- hydroxylated (0001) face of La2O3 in the hexagonal phase with an areal density of 10.0 OH per nm², band of the O-H stretch of weakly hydrogen-bonded OH bonded to two La (one mode per cell) at the reacting site before the step O-H* + MoO2Cl2 → O-MoO2Cl* + HCl, cell covering 1.2 square nanometres: r²SCAN+rVV10 (remark: not checked against measurements; one of several forms of this termination) surface-normal component of the infrared intensity per cell 0.1 km/mol
- gaseous Mg(NEtMe)2, name: bis(ethylmethylamido)magnesium: ωB97M-V//ωB97X-D3(BJ) magnesium 3s content of the orbital containing the added electron in the relaxed negative ion 54 %, nitrogen 2p content of the orbital containing the added electron in the relaxed negative ion 6 %, nitrogen 2s content of the orbital containing the added electron in the relaxed negative ion 5 %, proportion of the added electron's orbital lying outside the occupied shells of the free atoms at the optimized anion geometry 32 %, √⟨r²⟩ of the excess-electron orbital at the anion's equilibrium structure 2.5 Å
- beta-Ga2O3 (C2/m), C on O's site next to Zr on Ga's site, charge -1, on the Ga site with 6 O at 1.94 to 2.08 Å and the O site with 4 Ga at 1.87 to 2.08 Å, atom: C with 3 Ga at 1.86 to 1.98 Å and 1 Zr at 2.10 Å, part of the defect: r²SCAN ΔSCF (remark: such values missed their lab check) initial-state term of ΔE_B(C 1s) (reference: interstitial C, defect charge +4) -10.49 eV
- bare monoclinic WO3(001), reaction MeOH → OMe* + H* (dissociative adsorption), 1.08 nm² cell: ωB97M-V//r²SCAN+rVV10 (remark: r2SCAN+rVV10 missed its lab check on barriers; the saddle may be that of another motion) ΔE‡ (from the adsorbed state) 1.27 eV, ΔE‡ measured from the infinitely separated reactants -0.05 eV, activation energy for the back reaction 0.03 eV
- first-order saddle point along the gas-phase silylation pathway from CuI + SiH2Cl2 to Cu(SiHCl2) + HI, singlet PES: ωB97X-D3(BJ) forming H–I bond length 2.18 Å, Mayer bond order (MBO) of the H–I bond being formed 0.26
- In-Ga-Zn oxide (amorphous, 1:1:2 metal atomic ratio), O vacancy with one H 3.4 Å away (charge 0; as H on metal; the missing O was bonded to 2 Ga and 1 Zn; the metals nearest to the vacant site are Ga at 1.3 Å, Ga at 2.0 Å, Zn at 2.6 Å, Zn at 3.1 Å and Zn at 3.4 Å): LAK on r²SCAN geometries (remark: not checked against measurements; a learned potential made the glass; this form is never the stable one in HSE06) overall ESR hyperfine broadening from In, Ga and H nuclei (standard deviation σ) 46.9 mT, residual In, Ga and H hyperfine-induced ESR width without the dominant nucleus (SD of the full spectrum about its centre) 18.0 mT, spin-density participation ratio normalised to a cell of about 160 atoms 0.051
- 1T-HfS2 (P-3m1), barium-for-hafnium substitution, optimal growth conditions for doping, Ba at -5.23 eV and Hf at -5.1 eV on a chemical-potential scale where the pure elements are 0: r²SCAN+rVV10 with HSE06 band edges (remark: a lower state may be missing; not checked against measurements) formation energy E_f of the defect with charge -2 for a Fermi level at the top of the valence band 6.23 eV
- bare Ru(0001), C atom (bonded to 2 H and 2 C) of intact adsorbed Si(nPr)(OMe)3, coverage 0.63 per nm²: r²SCAN ΔSCF on r²SCAN+rVV10 geometries (remark: its lab check passed, but had no case like this) C 1s core-level binding energy relative to E_F (calibrated against one experimental peak) 284.90 eV
- ZrHfO4 (Pc), complex formed by a carbon-for-oxygen substitution and a strontium-for-hafnium substitution, polar orthorhombic phase, Hf and Zr in alternate (001) planes, charge -1, spin 1/2, on the O site with 2 Hf and 1 Zr at a mean 2.11 Å, about C1 symmetry, nucleus: C with 1 O at 1.45 Å, 1 Zr at 2.17 Å, 2 Hf at 2.17 to 2.86 Å and 1 Sr at 2.61 Å, part of the defect and with the most spin: HSE A(¹³C) principal value (smallest in magnitude) -1.25 MHz, intermediate-magnitude principal value of the ¹³C hyperfine tensor 5.74 MHz, ¹³C hyperfine principal value A_zz (largest in magnitude) 195 MHz, core spin-polarisation contribution to the ¹³C Fermi contact term -73.8 MHz
- antipolar orthorhombic (Pbca) ZrO2 with Zn on 3.12% of the cation sites and compensating vacancies on 1.56% of the O sites, clamped to the polar phase's (111) plane at +2% biaxial strain, in its own lowest orientation, one quasi-random Zr31ZnO63 cell: HSE06 on r²SCAN+rVV10 geometries (remark: not checked against measurements) film energy relative to the polar orthorhombic phase (Pca2_1) film 13.1 meV per formula unit
- oxidation by aqueous H2O2 plus F⁻ anion of the Si-Si back bond of SiH(OH)-Si on an edge of an H-capped Si10 cluster ((100) model), stepwise oxidation mechanism, with 3 additional explicit waters, etchant as a preformed complex at 1 M: B3LYP-D4/C-PCM (remark: this method missed its lab check) ΔG at 25 °C from the lower to the upper of the two points defining the ωB97M-V barrier 66.7 kJ/mol
- the gas-phase dissociation GeMe2(NMe2)⁺ → GeMe2 + NMe2⁺ (rearranged): ωB97M-V//ωB97X-D3(BJ) (remark: not checked against measurements; a structure keeps a stray imaginary mode) 0 K dissociation energy 2.01 eV
- wurtzite AlN (P63mc), Cr on Al's site, net spin 3 μB at charge 0 and 4 μB at charge -1: DD-r²SCAN (remark: such barriers missed their lab check, and real ones can be far lower) electron capture barrier E_b (classical, CCD, initial charge state q = 0) 0.98 eV, electron capture barrier from Marcus theory (initial charge state 0) 0.87 eV
- hydroxylated α-Al2O3(0001), with 5.1 terminal OH and 5.1 bridging OH per nm², etch step *Al + *OH + HBr(g) → *Al-Br + H2O(g) (HBr turning OH into H2O), 1.37 nm² cell: r²SCAN+rVV10 (remark: not checked against measurements; a barrierless path may exist; a better way to the gas may need less; a higher saddle may lie on the way; other bonds change too; the saddle covers only a later part of the step) overall energy barrier (largest increase from any state to a subsequent one, including desorption) 1.04 eV
- hydroxylated monoclinic HfO2(-111), with 2.3 terminal OH and 2.3 bridging OH per nm², band of the O-H stretch of OH bonded to Hf (one mode per cell) at the reacting site before the step O-H* + AlMe3 → O-AlMe2* + CH4, 1.3 nm² cell: rev-vdW-DF2 (remark: such values missed their lab check in r2SCAN+rVV10) wave number (harmonic) 3684 cm-1
- monoclinic ZrO2 (P21/c), Cr on Zr's site, charge 0, spin 1, about C1 symmetry, nucleus: O with 3 Zr at 2.06 to 2.15 Å, 2.8 Å from the atom with the most spin: DD-PBE0 on HSE06 geometries isotropic part of the ¹⁷O hyperfine tensor -2.46 MHz, uniaxial hyperfine constant b of the oxygen-17 nucleus (A∥ = a + 2b) -1.09 MHz, e²qQ/h for ¹⁷O 1.99 MHz, net unpaired spin inside the atomic Voronoi polyhedron 0.009 electrons
- TaB2 (P6/mmm), migration of the vanadium interstitial: r²SCAN (remark: not checked against measurements; the ideal crystal is unstable in this method) barrier to migration parallel to the (001) plane 2.22 eV, E_m (3D) 2.42 eV, formation energy of the highest transition state for V migration, referenced to bulk V 9.91 eV, energy of the true interstitial relative to the lowest-energy configuration, in which it occupies a host site 1.65 eV, interstitial migration energy E_m along a path that never takes a substitutional site 0.57 eV
- encounter complex of SiH2Cl2 and GeH2 preceding the gas-phase insertion that yields GeH2ClSiH2Cl, singlet state: r²SCAN-D4//ωB97X-D3(BJ) (remark: not checked against measurements) ΔH_298 with respect to the isolated reactants -42.3 kJ/mol
- amorphous In-Zn-O with In:Zn = 1:2, O atom (bonded to 3 In; 3.61 Å from the defect) at an O vacancy holding one H (charge +1; as H on metal; the missing O was bonded to 2 In and 2 Zn; nearest metals Zn at 2.0 Å, In at 2.1 Å, Zn at 2.1 Å, In at 2.5 Å and Zn at 2.9 Å): LAK on r²SCAN geometries (remark: such values missed their lab check; a learned potential made the glass) ¹⁷O quadrupolar coupling constant C_Q 4.63 MHz
- amorphous GeSe network, reaction Ge-Ge + NH3 → Ge-NH2 + H-Ge of one molecule with one Ge-Ge bond, at one representative 2.64 Å bond, attacked Ge coordinated to 2 Se and 1 Ge, leaving Ge coordinated to 2 Se and 2 Ge at 109°, 111° and 131° to that bond: PBE0-D3(BJ) on r²SCAN+rVV10 geometries (remark: the same calculation in r2SCAN+rVV10 missed its lab check on reaction energies; a learned potential made the glass; other bonds change too; includes a lasting rearrangement of the glass) ΔE_r with respect to the isolated gas molecule and the empty glass host (exothermic if < 0) 1.98 eV
- amorphous In-Ga-O with In:Ga = 3:1, O atom (bonded to 4 In; 3.46 Å from the defect) at interstitial H (charge +1; as a hydroxyl; nearest metals Ga at 2.2 Å, In at 2.6 Å, In at 3.0 Å, Ga at 3.1 Å and In at 3.2 Å): r²SCAN (remark: not checked against measurements; a learned potential made the glass; without the cell's charged background, about 0.2 eV higher per unit of positive charge; with the core hole its sign may differ) O 1s BE shift (initial state only) vs. mean O BE of the defect-free film 0.00 eV, initial-state O 1s core-level binding energy shift relative to the same atom in the defect-free structure 0.09 eV
- α-cristobalite SiO2(101) slab bearing 4.9 single silanols (≡Si-OH) per square nanometer of surface, band of the rock of CH3 bonded to Si (mixed with the motion of the slab's own bonds; the 3rd highest in wavenumber of 3 such; one mode per cell) at the reacting site after the step O-H* + SiMe3(NMe2) → O-SiMe3* + HNMe2, cell covering 1.6 square nanometres: rev-vdW-DF2 (remark: such values missed their lab check in r2SCAN+rVV10; the product may have lower forms; less sure, as it couples to atoms that were held) wave number (harmonic) 665 cm-1
- reactant complex of the gas-phase reaction Mo(N(CH3)2)4 + Si(OH)(NH2)3 → Mo(OSi(NH2)3)(N(CH3)2)3 + HN(CH3)2, singlet; second reactant: a molecular model of a silanol on nitride; surface modeled: silicon nitride: ωB97X-D3(BJ) (remark: spin-contaminated) relative entropy at 298 K and 1 bar (vs. separated reactants) -170.1 J/(mol K), Hirshfeld charge of the first reactant fragment 0.08 e
- tetragonal rutile SnO2, scandium-for-tin substitution, N↑ − N↓ equivalent to 1 μB at q = 0 and 0 μB at q = -1: DD-r²SCAN + one-dimensional multiphonon theory with HSE06 coupling (remark: other routes probably dominate; such values missed their lab check badly, and real capture can be far faster) direct MPE electron capture cross section at 300 K (initial charge 0) 5.6e-24 cm²
- CH2OH adsorbed on the Rh(211) surface with 1.7 preadsorbed EtCp ligands per nm², 1.78 nm² of surface per periodic cell: rev-vdW-DF2 (remark: this method missed its lab check on clean surfaces) formation energy (gas-phase references: CH4, H2O, H2) 0.64 eV
- SiH3SiH2SiH2* → SiH3SiH2* + SiH2* on the Ni/Si-terminated NiSi(010) surface (b < a < c): r²SCAN+rVV10//rev-vdW-DF2 (remark: not checked against measurements; an adsorbate has partly split) ΔE_rxn (species adsorbed separately) -1.01 eV
- In-Ga-Zn oxide (amorphous, 3:2:1 metal atomic ratio), O atom (bonded to 2 In and 2 Ga; 2.72 Å from the defect) at an O vacancy (charge 0; the missing O was bonded to 1 In, 1 Ga and 2 Zn; nearest metals In at 1.7 Å, Zn at 1.9 Å, Zn at 2.2 Å, Ga at 2.6 Å and In at 3.6 Å): r²SCAN (remark: such values missed their lab check; a learned potential made the glass; includes a lasting rearrangement of the glass; the sign means little, as η is near 1) ¹⁷O quadrupolar coupling constant C_Q -4.02 MHz, electric field gradient asymmetry parameter 0.95
- the reaction CH3CH2CH2* → CH3CH2CH* + H* on Ir(100): RPBE//rev-vdW-DF2 forward activation barrier from the adsorbed reactant 0.18 eV
- O_N at a two-Si-backed N dangling-bond site near the interface of Si3N4 with the polar faces of GaN, GaN(000-1)/a-Si3N4, N face, interface 2, distance 2.5 Å into a-Si3N4: TASK (remark: one site in one model; one charge is only metastable; the glass itself may hold the carrier; the same calculation in HSE06 missed its lab check) trap energy E_T − E_V for the +2/+1 transition, with respect to the GaN valence band -0.31 eV
- thermal molybdenum ALD on Mo(111) with allyl(cyclopentadienyl)molybdenum dicarbonyl followed by HCOOH, doses: 10 Pa for 2 s then 100 Pa for 10 s, with 5 s purges: a mean-field microkinetic model on optB88-vdW//rev-vdW-DF2 (worse than guessing on published processes) (remark: this model missed its lab check; the precursor already loosens a ligand as it lands; the model has no sink for the precursor's carbon, so any that stays limits growth; saturation is unsure, as dense layers rebuild the surface; self-limited growth, with solid MoO2 favoured) net Mo deposition per ALD cycle at 200 °C 1.3 atoms/nm²
- Mo3Si (Pm-3n), tungsten-for-silicon substitution: RPBE on r²SCAN geometries (remark: not checked against measurements) W impurity formation energy, referenced to bulk W and bulk Si 2.14 eV
- polar orthorhombic (Pca21) HfO2 with Ca on 3.12% of the cation sites and Mo on 3.12% of the cation sites, all stresses relaxed to zero, one SQS model Hf30CaMoO64, homogeneous (not domain-wall) switching with polar and spacer layers swapped: GGA-PBEsol (remark: the same calculation in r2SCAN+rVV10 missed its lab check; another path to the same state is lower; real films switch at far lower fields) intrinsic coercive field from max. dE/dP along the path, forward switching 12.3 MV/cm, intrinsic coercive field for backward switching, from the steepest slope of the energy path 12.9 MV/cm